[HSE06 hybrid DFT] wurtzite AlN (P63mc), B on Al's site next to Y on Al's site, charge -1, spin 1/2, about Cs symmetry, nucleus: Al with 4 N at 1.88 to 1.92 Å and 1 B at 2.39 Å, 2.39 Å from the atom with the most spin, mean of 2 alike (remark: the sign means little, as η is near 1): ²⁷Al quadrupolar coupling constant = 1.93 MHz, asymmetry parameter η = 0.94
[r²SCAN+rVV10] F-terminated rutile TiO2(110) with terminal and bridging fluorine densities of 5.2 and 5.2 nm⁻², respectively, etch step *TiF + HCl(g) → *TiF-Cl + H (on 1 O) (HCl splitting its H-Cl bond), surface unit cell of 1.15 nm² (remark: sensitive to the slab's thickness; the surface is metastable, as it has a lower form): ΔZPE of activation from the adsorbed state = -0.02 eV, ZPVE correction to the saddle-point energy relative to isolated reactants = 0.01 eV, zero-point vibrational energy correction to the adsorption energy before reaction = 0.03 eV, ΔZPE of reaction (separated reactants → product) = 0.16 eV